Calculated properties

With r²SCAN+rVV10, we obtain for the reaction O-H* + ZrCp(NMe2)3 → O-Zr(C5H5)(NMe2)2* + HNMe2 (first ligand exchange) on α-cristobalite SiO2(101) with single silanols (one OH per surface Si) at 4.9 per nm² (1.63 nm² cell) (remark: the saddle covers only a later part of the step) a Bader charge of the reacting O atom at the transition state of -1.60 e, a Bader charge of the reacting H atom at the transition state of 0.46 e, a Bader charge of the reacting Zr atom at the transition state of 2.30 e and a Bader charge of the reacting N atom at the transition state of -1.18 e.
With r²SCAN+rVV10, we obtain for the reaction Mo(CO)6 → Mo(CO)5* + CO at a full inhibitor layer of trichloro(propyl)silane (bound by Si(nPr)Cl3 + H* → SiC3H7Cl2* + HCl; 2.7 per nm²) on amorphous Al2O3 film surface with an areal OH density of 7.2/nm² (1.11 nm² cell) (remark: one patch of a glass that a learned potential made; the slab has a lower form) a Bader charge of the reacting O atom at the transition state of -1.42 e, a Bader charge of the reacting Mo atom at the transition state of 1.47 e and a Bader charge of the reacting C atom at the transition state of 1.11 e.